PBEsol ΔSCF on r2SCAN+rVV10 geometries predicts that a surface Hf atom (bonded to 3 O and 4 F, and to O of the adsorbate; 2.2 Å below the adsorbate-free surface's top heavy atom) beside intact adsorbed RuO4 on fluorinated monoclinic HfO₂(1̄11) with a surface F density of 18.3 × 10¹⁴ cm⁻² (coverage 0.76 per nm²) (remark: its lab check passed, but had no case like this; the surface is metastable, as it has a lower form; a bond of the surface opens; less sure for a transition metal in a compound) has a Hf 4f7/2 BE shift from the substrate signal of 0.98 eV.